Computed values

Compound & Symmetry & Method & Remark & net spin moment [μB per atom] \\
\hline
SiO2 & R-3m & DFT-r2SCAN & - & 0.0 \\
full-Heusler Ru2VGe & - & r²SCAN+rVV10 & - & 0.2 \\
Mg4FeRh6P6 & Im-3m & DFT-r2SCAN & - & 0.0 \\
NaBa4O4 & I4/m & DFT-r2SCAN & the magnetic order is undecided & 0.1 \\
Hf3TaOs2N & Fd-3m & DFT-r2SCAN & - & 0.0 \\
Rb2LaPd5As2 & I4/mmm & DFT-r2SCAN & - & 0.0 \\
Pb2Bi25ThAsSe27 & Cm & r²SCAN+rVV10 & - & 0.0 \\
Zr5Te6 & P63/mmc & r²SCAN+rVV10 & the magnetic order is undecided & 0.1 \\
ScZr2C3 & C2/m & DFT-PBEsol & - & 0.0 \\
Cs3BiO & P3_1 & r²SCAN+rVV10 & - & 0.0 \\
chalcopyrite ZnSnN2 & - & r²SCAN+rVV10 & - & 0.0 \\
Hf2RuBi2 & I4/mmm & DFT-r2SCAN & - & 0.0 \\
Rb8WP4 & Fd-3m & r²SCAN+rVV10 & - & 0.0 \\
RaTe3O9 & P2_1/m & DFT-HSE06 & - & 0.0 \\
Cs2Hf2O5 & C2/m & DFT-r2SCAN & - & 0.0 \\
MoCrAl4 & F222 & DFT-r2SCAN & - & 0.0 \\
Al8NbMo3N16H8 & P63/mmc & DFT-PBEsol & - & 0.0 \\
LiPd2Al & I4/mmm & DFT-r2SCAN & - & 0.0 \\
Lu2TaSnC2 & P63/mmc & DFT-r2SCAN & - & 0.0 \\
Ca16BiSi7O31F & Cm & PBE0 & - & 0.0 \\
Ca4Rh3Cu3Ga2 & R-3m & DFT-r2SCAN & - & 0.0 \\
Na6Bi2O & R-3 & r²SCAN+rVV10 & - & 0.0 \\
Cd2Sn2As3P & C2 & r²SCAN+rVV10 & - & 0.0 \\
RbAl6Si2F27 & C2 & DFT-r2SCAN & - & 0.0 \\